Computed values

| compound | method | remark | result |
|---|---|---|---|
| Sn in place of one Ir atom 0.3 Å below the Al/Ir-terminated IrAl(110) surface | BEEF-vdW on rescaled rev-vdW-DF2 geometries | the same calculation in rev-vdW-DF2 missed its lab check on pure metals | E_f(Sn_Ir) with μ_Sn from solid α-Sn and μ_Ir from solid Ir 0.86 eV; solute segregation energy (zero at the corresponding site 4.4 Å deep, negative where this site is more stable) -3.24 eV |
| substitutional Si atom in the top layer of Ru(10-10) | BEEF-vdW on rescaled rev-vdW-DF2 geometries | the same calculation in rev-vdW-DF2 missed its lab check on pure metals | Si-for-Ru substitution energy vs. solid silicon and ruthenium -1.87 eV; solute segregation energy (zero at the corresponding site 4.6 Å deep, negative where this site is more stable) -1.50 eV |
| Mg_Al in Al3Sc(111) (Al/Sc-terminated, site depth 4.9 Å) | r2SCAN+rVV10 on rescaled rev-vdW-DF2 geometries | the same calculation in rev-vdW-DF2 missed its lab check on pure metals | Mg-for-Al substitution energy vs. solid magnesium and aluminum 0.62 eV |
| Ru_Co defect 3.8 Å beneath the Si-terminated (111) surface of CoSi2 | rev-vdW-DF2 | this method missed its lab check on pure metals; the thin clean slab is slightly more stable with its upper planes slid; a whole plane shifted sideways, so it may depend on the slab's size | incorporation energy of Ru in place of Co with respect to crystalline Ru and ferromagnetic crystalline Co 0.84 eV |